In1 N6 Sc2 Y3 (space group C2/m); TM (remark: doubtful); mean electron effective mass 0.31 electron masses
YPdAs (space group P31m), neutral Pd vacancy, 27-atom cell, from the pure elements; PBEsol; formation energy 1.30 eV
P1 Si1 (space group Pnnm); PBEsol; median energy of the optical transitions 3.459 eV
Ca1 Pt2 Sc1 Ti1 (space group I-4m2), (100) surface, 10.9 Å thick layer; r2SCAN; density of states within about 0.2 eV of the Fermi level 0.993 states/eV per atom